Computed values

compound	symmetry	functional	atomic volume [Å3/atom]
SiSbTe₃	R3̄, No. 148	r²SCAN+rVV10	32